DFT results

Crystal  Space group  experiment  Method  Calculated energy gap [eV]
SrTe3S6  Cmc21  -  HSE06  1.1
Ag2CrO4  I-42m  Ag2CrO4 (Pnma): band gap = 1.8 eV  HSE06  2.1